crystal; space group; system; functional; remark; result
RbRuF6; No. 166; -; LAK; doubtful: it includes the strain energy of another functional's geometry; E_f -2.50 eV per atom
CoNi5Al2; No. 139; -; PBEsol+DMFT; -; "largest long-lived d-shell local moment in the paramagnetic state 0.876 μB; instantaneous d-shell moment (maximum over sites) 1.555 μB; mass enhancement factor 2.019"
YTlSeTe; P-6m2; -; r²SCAN; -; mean atomic volume 31.9 Å³/atom
NaBaP; F-43m; -; RS-DDH; -; "theoretical smallest direct gap 2.537 eV; median optical excitation energy 4.660 eV"
TiIn2AlO6; No. 146; -; LDA; -; "density of electronic states g(E) within roughly 0.2 eV on either side of the Fermi level 0.517 states/eV per atom; spin polarisation in the vicinity of the Fermi level 88.75 %; maximum atom-resolved spin moment 0.669 μB"
Fe6CoPd2Ni3; P4mm; -; PBEsol; -; magnetization M 1.70 μB per atom
MgHfNi4; No. 216; biaxially strained by -1.2% in the (001) plane; HSE06; -; theoretical bandgap 0.00 eV
NpCu4Al8; No. 139; -; r²SCAN; -; magnetization M 0.34 μB per atom